First-principles data

- m-HfO₂, vacancy–Ca complex (V_{O}–Ca_{Hf}), charge -1, spin 1/2, on the O site with 3 Hf at a mean 2.08 Å, about C1 symmetry, nucleus: O with 4 Hf at 2.08 to 2.25 Å, 4.92 Å from the atom with the most spin: HSE06 isotropic hyperfine parameter a for ¹⁷O -7.87 MHz, anisotropic part b of the ¹⁷O hyperfine interaction (A∥ = a_iso + 2b) -1.31 MHz, N↑ − N↓ in the atom's Voronoi cell 0.009 electrons, net s-electron spin within the atom's projector augmented-wave sphere 0.001 electrons, p contribution to the site's PAW-sphere spin magnetisation 0.005 electrons
- gas-phase dissociative ionization e⁻ + Si(NMe2)3(OEt) → Si(NMe2)2(OEt) + NMe2⁺ (rearranged) + 2 e⁻: PBE0-D3(BJ)//ωB97X-D3(BJ) (remark: not checked against measurements) 0 K thermochemical limit for the reaction 9.94 eV
- amorphous indium-gallium oxide (1:5 In:Ga), O atom (bonded to 3 Ga; 3.27 Å from the defect) at interstitial H (charge +1; as a hydroxyl; nearest metals Ga at 2.4 Å, Ga at 2.5 Å, In at 2.5 Å, Ga at 2.7 Å and Ga at 3.3 Å): HSE06 on r²SCAN geometries (remark: such values missed their lab check; a learned potential made the glass) C_Q (e²qQ/h) of ¹⁷O 6.05 MHz
- α-cristobalite SiO2(101) with 4.9 single silanols per nm², band of the bend of OH bonded to Si (mixed with the motion of the slab's own bonds; Si-O stretch of OH bonded to Si; the lower in wavenumber of 2 such; 2 modes per cell) at the reacting site before the step O-HfCl3* + HCOOH → O-HfCl2(O2CH)* + HCl (earlier: HfCl4 binds at O-H and loses Cl as HCl), 1.6 nm² cell: PBEsol (remark: not checked against measurements; less sure, as it couples to atoms that were held) IIR per cell (E ⊥ surface) 110 km/mol
- SiH₂Cl₂* → SiH₂Cl* + Cl*, Co/Si-terminated CoSi(100), 1.3 iPr-amd nm⁻² precoverage, 1.56 nm² cell, iPr-amd: N,N'-diisopropylacetamidinate: r²SCAN+rVV10//rev-vdW-DF2 (remark: not checked against measurements; it may split as it lands; the slab's lower magnetic state isn't used) reaction energy E_rxn, non-interacting separate adsorbates -0.44 eV
- hydroxylated hexagonal La₂O₃(0001) surface at a coverage of 10.0 OH nm⁻², O atom (bonded to H and C; donating an H bond to O) of intact adsorbed acetic acid, adsorbed at an areal density of 0.83/nm²: r²SCAN ΔSCF on r²SCAN+rVV10 geometries (remark: its lab check passed, but had no case like this; one of several forms of this termination; the surface is metastable, as it has a lower form; at best metastable, as a reacted form is lower; a bond of the surface opens; a little less sure, as it converged slowly) binding energy Eb of the oxygen 1s level with respect to the vacuum level of the surface without adsorbates (calibrated to one measured line) 535.64 eV
- amorphous SiBCN with 8% H (modelled as Si28B24N54C8H10), reaction B-N + HBr → B-Br + H-N of one molecule with one B-N bond, at one 1.43 Å bond picked as typical, with the attacked B bonded to 2 N and 1 C, and the leaving N to 2 B and 1 Si at angles of 107° and 120° to the bond: PBE0-D3(BJ) on r²SCAN+rVV10 geometries (remark: not checked against measurements; the glass is a bond-switching model; this glass's gap and easiest reactions may be those of defects) insertion energy of the intact molecule from the gas phase to a site beside the bond in the empty glass -0.78 eV
- the reaction SiF3CH3* → CH3* + SiF3* on Pt(111): RPBE//rev-vdW-DF2 (remark: not checked against measurements) reaction energy E_rxn, non-interacting separate adsorbates -0.41 eV
- NW₂ (space group I4₁/amd, #141), interstitial Os (Osᵢ) diffusion: r2SCAN QB(Os, TS) from Bader charge analysis -1.01 e, Os magnetic moment at the saddle point 0 Bohr magnetons, relaxation volume ΔV_rel at the transition state 28.4 Å3, nearest osmium-tungsten distance at the transition state 2.26 Å, nearest osmium-nitrogen distance at the transition state 2.67 Å
- TaBr₅ + (CH₃)₃CNH₂ → Ta((CH₃)₃CNH)Br₄ + HBr (protonolysis, gas phase): transition-state theory with Eckart tunneling on ωB97M-V//ωB97X-D3(BJ) (remark: this method missed its lab check on rates) log10 P_rxn (per collision, T = 100 °C, high-pressure limit) -10.5, log10 P_rxn (per collision, T = 200 °C, high-pressure limit) -9.6, log10 P_rxn (per collision, T = 300 °C, high-pressure limit) -9.0, log10 P_rxn (per collision, T = 400 °C, high-pressure limit) -8.5
- Zn substituted at the Ti position in non-crystalline TiN, arithmetic mean over sites: r2SCAN (remark: not checked against measurements; a learned potential made the glass; only 2 sites gave a value; sites were chosen for an easy hop of the host's atom) binding energy of the solute–V_Ti pair at neighbouring sites (positive = bound) -0.17 eV
- reaction Al(iPr-amd)(C2H5)2* → Al(iPr-amd)(C2H5)* + C2H5* on Al-terminated NiAl(100), iPr-amd: N,N'-diisopropylacetamidinate: optB88-vdW//rev-vdW-DF2 (remark: the same calculation in rev-vdW-DF2 missed its lab check) transition-state energy relative to the gas-phase reactant -1.97 eV
- hexafluorobutadiene adsorbed on hydroxylated wurtzite ZnO(0001), with 5.6 bridging OH per nm², coverage 0.92 per nm², intact: r²SCAN+rVV10 (remark: the slab has an unscreened polarization field; a bond of the surface opens) net Bader charge of the adsorbate -0.16 e, vacuum energy level shift on adsorption 1.79 eV
- clean Co(0001) slab, etch step CH3Cl(g) → CH3 (on 3 Co) + Cl (on 3 Co) (CH3Cl breaking its C-Cl bond), 0.84 nm^2 surface supercell: rev-vdW-DF2//r²SCAN+rVV10 (remark: not checked against measurements; a higher saddle may lie on the way; the saddle covers only a later part of the step; the saddle may be that of another motion) reaction barrier with respect to the path's starting point 0.27 eV, ETS relative to the separated reactants -1.84 eV
- AuAl2 (space group Fm-3m), free-standing 0.48 nm diameter [100] nanowire, 6 atoms per repeat, as Al4Au2: PBEsol on rescaled r²SCAN geometries (remark: this method missed its lab check on elements' work functions) work function Φ 4.05 eV
- ligand redistribution ScBr₃(g) + SiCl(CH₃)₃(g) → ScBr₂Cl(g) + SiBr(CH₃)₃(g): PW6B95-D3(BJ)//ωB97X-D3(BJ) (remark: not checked against measurements) molar reaction enthalpy ΔrH at T = 298 K 4.8 kJ mol⁻¹
- initially bare Si0.5Ge0.5(100), with buckled dimers (p(2×2)), after adsorbing 6.5 H per nm², removal of one surface atom as SiH(g), 1.23 nm² cell: RPBE//r²SCAN+rVV10 (remark: not checked against measurements; an upper bound; one random arrangement of the alloy) E_removal (easiest site found, any ligands from the surface) 5.22 eV
- gas-phase electron-impact dissociative ionization W(CO)₃(NH₃) + e⁻ → NH₃⁺ + W(CO)₃ + 2e⁻: CCSD(T)//ωB97X-D3(BJ) (remark: not checked against measurements) 0 K thermochemical limit for the reaction 11.75 eV
- vacant Si site near the boundary between Al₂O₃ and a Si(001) substrate, 4.6 Å into the Si from interface 2, the lower (001) face of Si against Al2O3, at a site bonded to 4 Si: HSE06 (remark: one site in one model) net spin moment of the cell at charge -2 0.00 Bohr magnetons, minimum Si–Si distance across the vacancy (q = -2) 2.59 Å
- Ge(100)-(2×1), with one SH and one H on each dimer, and every SH on the same side of the row, etch step (*Ge)2(*GeH)Ge(SH) + HF(g) + HF(g) → (*Ge)2(*GeH)GeF + HF(g) + H2S(g) (HF replacing SH, with a second HF as the proton's relay), at a site where one Ge atom starts bonded to S at 2.26, Ge at 2.45, Ge at 2.46, Ge at 2.50 Å, 1.28 nm² cell: ωB97M-V//r²SCAN+rVV10 (remark: r2SCAN+rVV10 missed its lab check on barriers) barrier height measured from the adsorbed state 1.12 eV, overall barrier including desorption (largest rise from any state to a later one) 1.12 eV
- an α-In2Se3-type monolayer of Al2Se2Te (Se-Al-Te-Al-Se from the bottom), in a form with sixfold metals and the middle anion off-centre, on its own relaxed lattice: PBEsol (remark: not checked against measurements; the gap closes away from the polar form, so it's sensitive to the k-mesh) E − E_polar -124.44 meV per 5-atom cell
- m-O₂Zr, F–Ca complex (F_{O}–Ca_{Zr}), charge 0, spin 1/2, on the O site with 3 Zr at a mean 2.09 Å, about C1 symmetry, nucleus: Zr with 7 O at 2.05 to 2.30 Å, 4.03 Å from the atom with the most spin: DD-PBE0 on HSE06 geometries (remark: this charge is never the stable one; the isotropic part lacks core polarization) ⁹¹Zr dipolar hyperfine term T (A∥ = a_iso + 2T) -3.99 MHz
- zinc-blende CdTe (space group F4̄3m, #216), vacancy–In complex (V_{Cd}–In_{Cd}), charge -1, atom: Te with 3 Cd at 2.78 to 2.79 Å, 2.6 Å from the defect: r²SCAN ΔSCF (remark: such values missed their lab check, which had only other elements) Te 3d core-level shift relative to the perfect crystal -0.76 eV, initial-state Te 3d binding-energy shift with respect to the pristine crystal -0.77 eV, final-state term of the Te 3d CLS (referenced to the defect-free bulk) 0.01 eV
- gas-phase protolysis Ti(CH3)2Cp2 + HCl → Ti(CH3)2CpCl + CpH: transition-state theory with Eckart tunneling on PW6B95-D3(BJ)//ωB97X-D3(BJ) (remark: the same calculation in ωB97M-V missed its lab check on rates; a lower saddle may exist) log10(k∞/cm³ molecule⁻¹ s⁻¹) at 100 °C -31.7, log10(k∞/cm³ molecule⁻¹ s⁻¹) at 200 °C -27.8, log10(k∞/cm³ molecule⁻¹ s⁻¹) at 300 °C -25.2, log10(k∞/cm³ molecule⁻¹ s⁻¹) at 400 °C -23.3
- (Nd, Al) co-substituted perovskite SrTiO₃ (1 Nd on Sr sites and 1 Al on Ti sites per 8 formula units), monodomain at 0 K and constant strain, one unstressed quasi-random configuration, SG P1, pseudocubic lattice parameters a ≤ b ≤ c: r²SCAN+rVV10 with PBEsol's Born charges and ε∞ (remark: this method missed its lab check; the cell is polar, so this may be a frozen ferroelectric's response; omits the quantum motion that keeps real SrTiO3 non-polar) a-axis large-signal dielectric constant κ for a ±1 MV/cm field swing 137, a-axis polarisation induced by a field of 1 MV/cm in the less polarisable sense 10.58 μC/cm², energy-storage density W at E = 1 MV/cm (E ∥ a, stiffer sense) 4.49 J/cm³, P_ind at 1 MV/cm along the more polarizable of +a and −a 13.57 μC/cm², energy storage density at 1 MV/cm along the a axis, in the softer sense 5.34 J/cm³
- amorphous In-Ga-Zn-O (In:Ga:Zn = 1:1:4), Ga atom (bonded to 4 O at 1.83 to 1.88 Å) (the higher in coupling of 2 such), melt-quench model no. 5, without defects: HSE06 on r²SCAN geometries (remark: such values missed their lab check; a learned potential made the glass) NQCC C_Q for Ga-71 15.8 MHz
- HfSe₂ (space group P3̄m1, #164), brittle cleavage parallel to the (101̄0) crystallographic plane, 1T, interplanar spacing at the cut 1.08 Å, Se outermost on both halves: r²SCAN+rVV10 broken-bond density 8.6 per nm², longitudinal modulus along the plane normal 127 GPa
- the transition state of the gas-phase protolysis TiCpCl3 + N2H4 → Ti(NH2NH)Cl3 + CpH, singlet path: ωB97X-D3(BJ) absolute value of the imaginary frequency 1306 1/cm, Hirshfeld charge of the first reactant fragment -0.27 e
- W (space group Im3̄m, #229), vacancy-assisted diffusion of substitutional Nb on W sites, path: the lowest for long-range travel: r2SCAN (remark: the same calculation in PBEsol missed its lab check) ΔP_min, lowest principal value of the transition-state elastic dipole tensor less the orientational average of the ground-state one (P > 0 for expansion) -4.8 eV, intermediate principal value of the saddle-point elastic dipole tensor relative to the orientation-averaged ground state (positive = expansive) 4.4 eV, largest eigenvalue of ΔPij = Pij(saddle) − ⟨Pij(ground state)⟩ averaged over orientations (positive for lattice expansion) 5.1 eV
- Si monovacancy near the SiO₂/Si(001) interface (model 3), 7.6 Å on the Si side of interface 1, site bonded to 4 Si atoms: HSE06 (remark: one site in one model; this method missed its lab check) defect level for the vertical transition from charge 0 to -1, measured from the silicon valence band edge 1.02 eV, ionic relaxation energy in charge state -1 after a vertical transition from charge state 0 0.35 eV, defect level for the vertical transition from charge -1 to 0, measured from the silicon valence band edge 0.35 eV, ionic relaxation energy in charge state 0 after a vertical transition from charge state -1 0.31 eV, configuration coordinate displacement ΔQ for the 0/-1 transition 7.1 amu^½ Å
- Zr(NMe2)4 adsorbed on fluorinated rutile SnO2(110), with 4.7 terminal F and 4.7 bridging F per nm², molecular adsorption, coverage 0.78 nm⁻²: RPBE-D3//r²SCAN+rVV10 (remark: not checked against measurements; a lower structure may have been missed; depends on the slab's thickness; at best metastable, as a reacted form is lower in r2SCAN+rVV10) ΔE_ads (negative means binding) -3.08 eV
- amorphous In-Ga-Zn oxide (In:Ga:Zn = 10:1:1), O atom (bonded to 2 In, 1 Ga and 1 Zn; to 3 In and 1 Ga without the defect; 2.40 Å from the defect) at an O vacancy holding two H (charge +2; as one H on metal and a hydroxyl; the missing O was bonded to 2 Ga and 1 Zn; nearest metals Ga at 1.8 Å, Zn at 1.9 Å, Ga at 2.8 Å, Ga at 3.2 Å and In at 3.5 Å): r2SCAN (remark: not checked against measurements; a learned potential made the glass; without the cell's charged background, about 0.2 eV higher per unit of positive charge; with the core hole its sign may differ) O 1s binding energy shift without final-state effects, relative to the O average in the defect-free film 0.75 eV, O 1s BE shift (initial state only, same atom, defective minus pristine) 0.53 eV